First-principles data

We ran HSE on Na on Zr's site in monoclinic ZrO2 (P21/c) and found that its d_min(Na–O), q = +1 is 2.06 angstrom, its sodium displacement from the lattice site in the +1 charge state is 0.66 angstrom, its d_min(Na–O), q = 0 is 2.16 angstrom, its sodium displacement from the lattice site in the 0 charge state is 0.28 angstrom, its d_min(Na–O), q = -1 is 2.21 angstrom and its sodium displacement from the lattice site in the -1 charge state is 0.22 angstrom.